{"compound": "GeTe2O6", "space_group": "P2_1/c, monoclinic", "system": "hole transport", "method": "r²SCAN + spin-orbit coupling", "maximum power factor per unit relaxation time (PF/τ) at 300 K [×10¹⁰ W/(m K² s)]": 8.6, "maximum power factor per unit relaxation time (PF/τ) at 600 K [×10¹⁰ W/(m K² s)]": 13, "maximum power factor per unit relaxation time (PF/τ) at 900 K [×10¹⁰ W/(m K² s)]": 14}
{"compound": "ZrSe2", "space_group": "R-3m", "system": "electrons", "method": "HSE06 + spin-orbit coupling", "maximum power factor per unit relaxation time (PF/τ) at 300 K [×10¹⁰ W/(m K² s)]": 14, "maximum power factor per unit relaxation time (PF/τ) at 600 K [×10¹⁰ W/(m K² s)]": 39, "maximum power factor per unit relaxation time (PF/τ) at 900 K [×10¹⁰ W/(m K² s)]": 71}
{"compound": "Cd3Se2S", "space_group": "Cc, monoclinic", "system": "conduction-band electrons", "method": "HSE06 + spin-orbit coupling", "maximum power factor per unit relaxation time (PF/τ) at 300 K [×10¹⁰ W/(m K² s)]": 1.4, "maximum power factor per unit relaxation time (PF/τ) at 600 K [×10¹⁰ W/(m K² s)]": 3.9, "maximum power factor per unit relaxation time (PF/τ) at 900 K [×10¹⁰ W/(m K² s)]": 7.1}
{"compound": "MoDyB4", "space_group": "Pbam, orthorhombic", "system": "conduction-band electrons", "method": "r²SCAN + spin-orbit coupling", "remark": "The undoped crystal's own electrons and holes change the coefficient by 10 μV/K or more up to 10¹⁸ per cm³ at 300 K, up to 10²⁰ at 600 K and up to 10²⁰ at 900 K, and the second set's often at heavier doping and lower temperature too. Those values hang on the gap, and on giving electrons and holes the same relaxation time. r2SCAN usually makes a gap too narrow. In the DFT code and without spin-orbit coupling, HSE06 gives these bands a gap of 0.49 eV", "maximum power factor per unit relaxation time (PF/τ) at 300 K [×10¹⁰ W/(m K² s)]": 25, "maximum power factor per unit relaxation time (PF/τ) at 600 K [×10¹⁰ W/(m K² s)]": 60, "maximum power factor per unit relaxation time (PF/τ) at 900 K [×10¹⁰ W/(m K² s)]": 80}
{"compound": "Bi2Ag2O2SeS", "space_group": "P4mm, tetragonal", "system": "hole transport", "method": "r²SCAN + spin-orbit coupling", "remark": "The undoped crystal's own electrons and holes change the coefficient by 10 μV/K or more up to 10¹⁸ per cm³ at 600 K and up to 10¹⁹ at 900 K, and the second set's often at heavier doping and lower temperature too. Those values, of which some even have their sign reversed, hang on the gap, and on giving electrons and holes the same relaxation time. r2SCAN usually makes a gap too narrow. HSE06 gives these bands a gap of 0.92 eV", "maximum power factor per unit relaxation time (PF/τ) at 300 K [×10¹⁰ W/(m K² s)]": 19, "maximum power factor per unit relaxation time (PF/τ) at 600 K [×10¹⁰ W/(m K² s)]": 45, "maximum power factor per unit relaxation time (PF/τ) at 900 K [×10¹⁰ W/(m K² s)]": 60}
{"compound": "thallium monofluoride", "space_group": "Pbcm, orthorhombic", "system": "conduction-band electrons", "method": "r²SCAN + spin-orbit coupling", "maximum power factor per unit relaxation time (PF/τ) at 300 K [×10¹⁰ W/(m K² s)]": 11, "maximum power factor per unit relaxation time (PF/τ) at 600 K [×10¹⁰ W/(m K² s)]": 30, "maximum power factor per unit relaxation time (PF/τ) at 900 K [×10¹⁰ W/(m K² s)]": 53}
{"compound": "Ba(OH)Br·2H2O", "space_group": "P4/nmm, tetragonal", "system": "hole transport", "method": "r²SCAN + spin-orbit coupling", "maximum power factor per unit relaxation time (PF/τ) at 300 K [×10¹⁰ W/(m K² s)]": 9.1, "maximum power factor per unit relaxation time (PF/τ) at 600 K [×10¹⁰ W/(m K² s)]": 18, "maximum power factor per unit relaxation time (PF/τ) at 900 K [×10¹⁰ W/(m K² s)]": 21}
{"compound": "InRh2Nb2Sb", "space_group": "I-42d, tetragonal", "system": "hole transport", "method": "r²SCAN + spin-orbit coupling", "remark": "The undoped crystal's own electrons and holes change the coefficient by 10 μV/K or more up to 10¹⁸ per cm³ at 600 K and up to 10¹⁹ at 900 K, and the second set's often at heavier doping and lower temperature too. Those values hang on the gap, and on giving electrons and holes the same relaxation time. HSE06 gives these bands a gap of 0.82 eV", "maximum PF/τ at 300 K with a Seebeck coefficient of at least 100 μV/K in magnitude [×10¹⁰ W/(m K² s)]": 5.7}